Simulation summary

## Sr2Mn2Zn5F18 (space group P-1)
PBE+U results
net spin moment: 0.37 Bohr magnetons per atom

## zinc blende BeSe
GW (G0W0 from PBE) results
calculated energy band gap: 3.89 eV
measured: band gap 4.0 eV

## Pt4AlTlP3I3 (space group P3m1), under uniaxial strain of -4.5% in the [0001] direction
r²SCAN results
DOS near EF (about ±0.4 eV): 0.382 states/eV per atom

## ordered Ga0.5Al0.5P (space group P3m1)
PBEsol results
atomic volume: 20.3 Å³/atom

## Sn3MoSe4Te4 (space group P3m1)
MACE-MPA-0 (machine-learned potential) results
remark: doubtful: it includes the strain energy of another functional's geometry
formation energy per atom: -0.09 eV/atom

## ordered In0.5Al0.5As0.5Sb0.5 (space group R3m)
LDA results
minimum optical phonon frequency ω_min at the Γ point (imaginary modes negative): 46.06 cm^-1

## Pt2CoRuSi4 (space group Pm)
PET-OMat-S (machine-learned potential) results
isotropic shear modulus μ (Hill approximation): 84.79 GPa
E_VRH: 220.9 GPa
Hill-averaged Poisson ratio: 0.303
polycrystalline longitudinal elastic wave velocity vl: 5.535 km s⁻¹
polycrystalline shear wave velocity: 2.944 km s⁻¹
θD from elastic constants: 405.8 K

## WMoS4 (space group P-6m2)
r2SCAN+D3(BJ)-ATM results
remark: without LO-TO splitting
maximum zone-center phonon frequency (no LO-TO splitting): 473 cm^-1

## stage-1 RbC8, pressure: 16 GPa
r²SCAN results
atomic volume: 11.1 Å³/atom

## Nb7MoN8 (space group Pmm2)
r²SCAN results
first-shell N bond distance (max.): 2.233 angstrom

## NbReB (space group Fmmm)
WC results
atomic volume: 12.4 Å³/atom

## Pt2NiSb2 (space group Ibam)
PBE results
maximum spin magnetic moment on a single atom: 0.000 Bohr magnetons

## Al4ZrC4 (space group P-3m1)
LAK results
DOS near EF (about ±0.4 eV): 0.097 states/eV per atom

## MoNbTi2O8 (space group C2/m), -1% (010) biaxial strain
PBE results
DOS near EF (about ±0.4 eV): 0.407 states/eV per atom
spin polarization ratio near the Fermi energy: 23.84 %
maximum spin magnetic moment on a single atom: 1.243 Bohr magnetons

## CuSO3 (space group P21/m)
LDA+U results
remark: doubtful
reciprocal of the direction-averaged inverse hole effective mass: 1.078 m0

## GaAl2As3 (space group P3m1), at the lattice parameters of GaAl2P3
GW (G0W0 from PBE) results
calculated direct band gap: 2.356 eV